Computed values

According to r2SCAN meta-GGA, NiCoCrO₄ in P4₁ has an average nickel spin moment with its induced spin polarisation included of 1.9 μB and an average chromium spin moment with its induced spin polarisation included of 2.9 μB.

According to r2SCAN meta-GGA, SrAgMgF6 in P42nm has an average silver spin moment with its induced spin polarisation included of 1 μB.

At the r2SCAN+U level, MgInMoF₆ in P-31c shows an average molybdenum spin moment with its induced spin polarisation included of 3 μB.

According to r2SCAN meta-GGA, LaFe₂P₂ in I4/mmm (remark: With all its spins parallel, the crystal lies 107 meV per spin above this order in r2SCAN, which is far less than in the model. So its spins don't follow the model, and none of these values can be relied on) has an average iron spin moment with its induced spin polarisation included of 2.36 μB.